formula; space group; system; method; remark; result
δ-TiN (001); -; 10.6 Å thick; PET-OMAD-S (machine-learned potential); -; surface formation energy 1.4 J/m²
beta-InSe; -; nanosheet, 2-layer slab; r²SCAN+D3(BJ)-ATM; doubtful; hole conductivity effective mass (directional harmonic mean) 3.444 m_e
Mg4P2Se; P4/mmm; neutral Vac_{P}, 28-atom supercell, referenced to the pure elements; PBE+D3(BJ); doubtful: it includes the strain energy of another functional's geometry; defect formation energy 0.5 eV
AgSb; P4/mmm; -; DFT-PBE; -; density of states within about 0.4 eV of the Fermi energy 0.406 states/eV per atom
LaCu2; P6/mmm; (11-20) surface, 6.4 Å film; PBE+D4; -; density of states within about 0.2 eV of the Fermi energy 0.890 states/eV per atom
Sc4AlN5; C2/m; (110) surface, 8.8 Å film; WC; -; calculated energy band gap 0.7 eV
KNa4Cl5; C2/m; Li substituting for Na (site 1 of 2), 1 in 12; PBE+D3; doubtful: it includes the strain energy of another functional's geometry; substitution energy 0.2 eV
AlGa2As3 (11-20); P3m1; 6.0 Å thick; DFT-r2SCAN; -; "average nearest-neighbor distance 2.438 Å; film thickness (nucleus to nucleus) 4.476 Å; shortest nearest-neighbor distance 2.422 Å"